First-principles data

When a Zn atom (neighbours O at 1.97, 2.00, 2.01 and 2.05 Å; H at 1.78 Å; nearest metal Zn at 2.62 Å; 1.78 Å from the defect) at interstitial H (charge 0; as H on metal; nearest metals Zn at 1.8 Å, Zn at 1.8 Å, Zn at 2.0 Å, Zn at 2.6 Å and Ga at 2.8 Å) in amorphous Ga-Zn oxide (Ga:Zn = 1:2) is calculated with r2SCAN (remark: a learned potential made the glass; the structure isn't a minimum in HSE06; the isotropic part lacks core polarization; this form is never the stable one in HSE06), the zinc-67 isotropic hyperfine constant is -44.6 MHz, the principal ⁶⁷Zn hyperfine coupling constant of smallest magnitude is -35.1 MHz, the intermediate-magnitude ⁶⁷Zn A-tensor principal component is -38.3 MHz and the principal value of A(⁶⁷Zn) with the largest magnitude is -60.5 MHz. When a Zn atom (neighbours O at 1.93, 1.93 and 2.04 Å; nearest metal Zn at 2.95 Å; 1.99 Å from the defect) at an O vacancy (charge +1; the missing O was bonded to 2 In and 2 Zn; nearest metals In at 1.7 Å, Zn at 2.0 Å, Zn at 2.3 Å, Ga at 3.0 Å and In at 3.1 Å) in a-In–Ga–Zn–O with cation ratio In:Ga:Zn = 1:1:4 is calculated with HSE06 on r2SCAN geometries (remark: not checked against measurements; a learned potential made the glass; the isotropic part lacks core polarization; this form is never the stable one in HSE06), the zinc-67 isotropic hyperfine constant is 70.3 MHz, the principal ⁶⁷Zn hyperfine coupling constant of smallest magnitude is 63.9 MHz, the intermediate-magnitude ⁶⁷Zn A-tensor principal component is 65.1 MHz and the principal value of A(⁶⁷Zn) with the largest magnitude is 81.8 MHz. When a Zn atom (neighbours O at 2.00, 2.05, 2.05 and 2.06 Å; nearest metal Zn at 2.59 Å; 2.32 Å from the defect) at an O vacancy (charge +1; the missing O was bonded to 2 In and 2 Zn; nearest metals Zn at 1.8 Å, Zn at 2.3 Å, In at 2.4 Å, In at 2.6 Å and Zn at 2.8 Å) in amorphous oxide of In and Zn in the atomic ratio 1:3 is calculated with r2SCAN (remark: not checked against measurements; a learned potential made the glass; it may ionize in a larger cell; the isotropic part lacks core polarization; this form is never the stable one in HSE06), the zinc-67 isotropic hyperfine constant is 85.0 MHz, the principal ⁶⁷Zn hyperfine coupling constant of smallest magnitude is 78.0 MHz, the intermediate-magnitude ⁶⁷Zn A-tensor principal component is 83.0 MHz and the principal value of A(⁶⁷Zn) with the largest magnitude is 94.0 MHz. We ran r2SCAN on a Zn atom (neighbours O at 1.90, 1.94, 2.00 and 2.03 Å; nearest metal Ga at 2.87 Å; 4.66 Å from the defect) at an O vacancy (charge +1; the missing O was bonded to 3 Ga; nearest metals Ga at 1.7 Å, Ga at 1.8 Å, Ga at 1.9 Å, Zn at 3.5 Å and Zn at 3.5 Å) in amorphous In-Ga-Zn oxide (In:Ga:Zn = 1:3:2) (remark: not checked against measurements; a learned potential made the glass; the isotropic part lacks core polarization; this form is never the stable one in HSE06) and found that its zinc-67 isotropic hyperfine constant is 18.1 MHz, its principal ⁶⁷Zn hyperfine coupling constant of smallest magnitude is 17.0 MHz, its intermediate-magnitude ⁶⁷Zn A-tensor principal component is 17.6 MHz and its principal value of A(⁶⁷Zn) with the largest magnitude is 19.8 MHz. When a Zn atom (neighbours O at 1.83, 1.91 and 2.08 Å; nearest metal Ga at 2.68 Å; 2.15 Å from the defect) at an O vacancy (charge +1; the missing O was bonded to 2 Ga and 2 Zn; nearest metals Ga at 1.7 Å, Zn at 2.1 Å, Zn at 2.3 Å, Ga at 2.6 Å and Zn at 3.5 Å) in amorphous InGaZnO4 of low density (5.24 g/cm³) is calculated with r2SCAN (remark: not checked against measurements; a learned potential made the glass; the structure isn't a minimum in HSE06; the isotropic part lacks core polarization; this form is never the stable one in HSE06), the zinc-67 isotropic hyperfine constant is 35.0 MHz, the principal ⁶⁷Zn hyperfine coupling constant of smallest magnitude is 28.6 MHz, the intermediate-magnitude ⁶⁷Zn A-tensor principal component is 32.5 MHz and the principal value of A(⁶⁷Zn) with the largest magnitude is 43.9 MHz. When a Zn atom (neighbours O at 1.92, 1.96, 1.99 and 2.02 Å; nearest metal Ga at 3.07 Å; 2.33 Å from the defect) at an O vacancy (charge +1; the missing O was bonded to 1 In, 1 Ga and 1 Zn; nearest metals Ga at 1.9 Å, Zn at 2.3 Å, In at 2.6 Å, Zn at 3.0 Å and In at 3.5 Å) in a-In–Ga–Zn–O with cation ratio In:Ga:Zn = 4:2:3 is calculated with HSE06 on r2SCAN geometries (remark: not checked against measurements; a learned potential made the glass; it may ionize in a larger cell; the isotropic part lacks core polarization; this form is never the stable one in HSE06), the zinc-67 isotropic hyperfine constant is -3.1 MHz, the principal ⁶⁷Zn hyperfine coupling constant of smallest magnitude is 0.7 MHz, the intermediate-magnitude ⁶⁷Zn A-tensor principal component is -4.4 MHz and the principal value of A(⁶⁷Zn) with the largest magnitude is -5.6 MHz. When a Zn atom (neighbours O at 1.95, 2.04, 2.10 and 2.28 Å; nearest metal Zn at 2.78 Å; 1.68 Å from the defect) at an O vacancy (charge +1; the missing O was bonded to 1 Ga and 3 Zn; nearest metals Zn at 1.7 Å, Zn at 1.7 Å, Zn at 2.5 Å, Ga at 2.8 Å and Zn at 3.1 Å) in a-In–Ga–Zn–O with cation ratio In:Ga:Zn = 1:3:6 is calculated with LAK on r2SCAN geometries (remark: not checked against measurements; a learned potential made the glass; the isotropic part lacks core polarization; this form is never the stable one in HSE06), the zinc-67 isotropic hyperfine constant is 199 MHz, the principal ⁶⁷Zn hyperfine coupling constant of smallest magnitude is 189 MHz, the intermediate-magnitude ⁶⁷Zn A-tensor principal component is 192 MHz and the principal value of A(⁶⁷Zn) with the largest magnitude is 216 MHz. When a Zn atom (neighbours O at 1.98, 1.99, 2.03, 2.07 and 2.20 Å; nearest metal Zn at 2.78 Å; 4.38 Å from the defect) at interstitial H (charge 0; as H on metal; nearest metals Zn at 1.7 Å, Zn at 1.8 Å, Zn at 2.5 Å, Zn at 3.1 Å and In at 3.3 Å) in amorphous oxide of In and Zn in the atomic ratio 1:2 is calculated with HSE06 on r2SCAN geometries (remark: a learned potential made the glass; the structure isn't a minimum in HSE06; the isotropic part lacks core polarization; this form is never the stable one in HSE06), the zinc-67 isotropic hyperfine constant is -15.8 MHz, the principal ⁶⁷Zn hyperfine coupling constant of smallest magnitude is -10.1 MHz, the intermediate-magnitude ⁶⁷Zn A-tensor principal component is -17.5 MHz and the principal value of A(⁶⁷Zn) with the largest magnitude is -19.8 MHz. When a Zn atom (neighbours O at 1.92, 1.98 and 1.99 Å; nearest metal Zn at 2.70 Å; 1.83 Å from the defect) at an O vacancy (charge +1; the missing O was bonded to 1 Ga and 2 Zn; nearest metals Ga at 1.8 Å, Zn at 1.8 Å, Zn at 1.8 Å, Zn at 3.1 Å and Zn at 3.4 Å) in amorphous oxide of Ga and Zn in the atomic ratio 1:5 is calculated with r2SCAN (remark: not checked against measurements; a learned potential made the glass; the isotropic part lacks core polarization; this form is never the stable one in HSE06), the zinc-67 isotropic hyperfine constant is 48.9 MHz, the principal ⁶⁷Zn hyperfine coupling constant of smallest magnitude is 43.4 MHz, the intermediate-magnitude ⁶⁷Zn A-tensor principal component is 49.7 MHz and the principal value of A(⁶⁷Zn) with the largest magnitude is 53.5 MHz. When a Zn atom (neighbours O at 1.93, 1.94, 2.05 and 2.38 Å; nearest metal In at 3.01 Å; 1.83 Å from the defect) at an O vacancy (charge +1; the missing O was bonded to 1 In and 3 Zn; nearest metals Zn at 1.8 Å, In at 2.0 Å, Zn at 2.5 Å, Zn at 2.8 Å and Zn at 3.7 Å) in a-In–Ga–Zn–O with cation ratio In:Ga:Zn = 5:1:6 is calculated with r2SCAN (remark: not checked against measurements; a learned potential made the glass; it may ionize in a larger cell; the isotropic part lacks core polarization; this form is never the stable one in HSE06), the zinc-67 isotropic hyperfine constant is 89.0 MHz, the principal ⁶⁷Zn hyperfine coupling constant of smallest magnitude is 82.0 MHz, the intermediate-magnitude ⁶⁷Zn A-tensor principal component is 84.0 MHz and the principal value of A(⁶⁷Zn) with the largest magnitude is 101 MHz. When a Zn atom (neighbours O at 1.87, 1.89 and 2.02 Å; H at 1.90 Å; nearest metal Zn at 2.74 Å; 1.9 Å from the defect) at interstitial H (charge 0; as H on metal; nearest metals Zn at 1.8 Å, Zn at 1.9 Å, Zn at 2.2 Å, Zn at 2.6 Å and Zn at 2.8 Å) in amorphous oxide of Ga and Zn in the atomic ratio 1:1 is calculated with LAK on r2SCAN geometries (remark: a learned potential made the glass; the structure isn't a minimum in HSE06; the isotropic part lacks core polarization; this form is never the stable one in HSE06), the zinc-67 isotropic hyperfine constant is -39.1 MHz, the principal ⁶⁷Zn hyperfine coupling constant of smallest magnitude is -29.2 MHz, the intermediate-magnitude ⁶⁷Zn A-tensor principal component is -37.4 MHz and the principal value of A(⁶⁷Zn) with the largest magnitude is -50.5 MHz. We ran r2SCAN on a Zn atom (neighbours O at 1.93, 1.93, 1.98 and 2.01 Å; nearest metal Zn at 2.84 Å; 4.86 Å from the defect) at an O vacancy (charge +1; the missing O was bonded to 1 In and 2 Zn; nearest metals In at 1.4 Å, Zn at 2.5 Å, Zn at 2.8 Å, In at 3.0 Å and Zn at 3.2 Å) in a-In–Ga–Zn–O with cation ratio In:Ga:Zn = 2:1:3 (remark: not checked against measurements; a learned potential made the glass; the isotropic part lacks core polarization; this form is never the stable one in HSE06) and found that its zinc-67 isotropic hyperfine constant is 18.8 MHz, its principal ⁶⁷Zn hyperfine coupling constant of smallest magnitude is 17.2 MHz, its intermediate-magnitude ⁶⁷Zn A-tensor principal component is 17.5 MHz and its principal value of A(⁶⁷Zn) with the largest magnitude is 21.7 MHz. When a Zn atom (neighbours O at 1.98, 1.99, 2.09, 2.10 and 2.11 Å; nearest metal Zn at 2.86 Å; 4.25 Å from the defect) at an O vacancy holding two H (charge +1; as two H on metals; the missing O was bonded to 3 In; nearest metals In at 2.1 Å, In at 2.1 Å, In at 2.2 Å, Zn at 3.3 Å and Zn at 3.4 Å) in amorphous In-Zn oxide (In:Zn = 5:1) is calculated with LAK on r2SCAN geometries (remark: a learned potential made the glass; the structure isn't a minimum in HSE06; the isotropic part lacks core polarization; this form is never the stable one in HSE06), the zinc-67 isotropic hyperfine constant is -23.1 MHz, the principal ⁶⁷Zn hyperfine coupling constant of smallest magnitude is -18.4 MHz, the intermediate-magnitude ⁶⁷Zn A-tensor principal component is -20.0 MHz and the principal value of A(⁶⁷Zn) with the largest magnitude is -30.8 MHz. We ran HSE06 on r2SCAN geometries on a Zn atom (neighbours O at 1.97, 1.97, 2.01 and 2.13 Å; H at 1.83 Å; nearest metal Ga at 2.85 Å; 1.83 Å from the defect) at interstitial H (charge 0; as H on metal; nearest metals Zn at 1.8 Å, Zn at 2.3 Å, Ga at 2.5 Å, Ga at 2.9 Å and Ga at 3.1 Å) in amorphous oxide of Ga and Zn in the atomic ratio 5:1 (remark: a learned potential made the glass; the isotropic part lacks core polarization; this form is never the stable one in HSE06) and found that its zinc-67 isotropic hyperfine constant is -28.2 MHz, its principal ⁶⁷Zn hyperfine coupling constant of smallest magnitude is -14.2 MHz, its intermediate-magnitude ⁶⁷Zn A-tensor principal component is -32.3 MHz and its principal value of A(⁶⁷Zn) with the largest magnitude is -38.1 MHz. We ran HSE06 on r2SCAN geometries on a Zn atom (neighbours O at 1.95, 1.96 and 1.96 Å; nearest metal Ga at 2.89 Å; 1.72 Å from the defect) at an O vacancy holding one H (charge 0; as H on metal; the missing O was bonded to 3 In and 1 Ga; nearest metals Zn at 1.7 Å, Ga at 1.8 Å, In at 2.5 Å, Zn at 2.9 Å and Zn at 3.5 Å) in a-In–Ga–Zn–O with cation ratio In:Ga:Zn = 3:1:2 (remark: not checked against measurements; a learned potential made the glass; the isotropic part lacks core polarization; this form is never the stable one in HSE06) and found that its zinc-67 isotropic hyperfine constant is 164 MHz, its principal ⁶⁷Zn hyperfine coupling constant of smallest magnitude is 155 MHz, its intermediate-magnitude ⁶⁷Zn A-tensor principal component is 156 MHz and its principal value of A(⁶⁷Zn) with the largest magnitude is 181 MHz. We ran r2SCAN on a Zn atom (neighbours O at 1.92, 1.97, 2.00 and 2.18 Å; H at 1.72 Å; nearest metal Zn at 2.95 Å; 1.72 Å from the defect) at interstitial H (charge 0; as H on metal; nearest metals Zn at 1.7 Å, Zn at 1.8 Å, In at 2.4 Å, Zn at 3.2 Å and In at 3.3 Å) in amorphous oxide of In and Zn in the atomic ratio 1:1 (remark: a learned potential made the glass; the structure isn't a minimum in HSE06; the isotropic part lacks core polarization; this form is never the stable one in HSE06) and found that its zinc-67 isotropic hyperfine constant is -38.5 MHz, its principal ⁶⁷Zn hyperfine coupling constant of smallest magnitude is -27.6 MHz, its intermediate-magnitude ⁶⁷Zn A-tensor principal component is -32.3 MHz and its principal value of A(⁶⁷Zn) with the largest magnitude is -55.7 MHz. We ran r2SCAN on a Zn atom (neighbours O at 1.99, 2.01, 2.03 and 2.10 Å; H at 1.86 Å; nearest metal Ga at 2.81 Å; 1.86 Å from the defect) at interstitial H (charge 0; as H on metal; nearest metals Zn at 1.9 Å, Zn at 1.9 Å, In at 2.8 Å, In at 3.0 Å and Ga at 3.2 Å) in a-In–Ga–Zn–O with cation ratio In:Ga:Zn = 2:3:1 (remark: a learned potential made the glass; the isotropic part lacks core polarization; this form is never the stable one in HSE06) and found that its zinc-67 isotropic hyperfine constant is -27.1 MHz, its principal ⁶⁷Zn hyperfine coupling constant of smallest magnitude is -15.2 MHz, its intermediate-magnitude ⁶⁷Zn A-tensor principal component is -24.5 MHz and its principal value of A(⁶⁷Zn) with the largest magnitude is -41.4 MHz.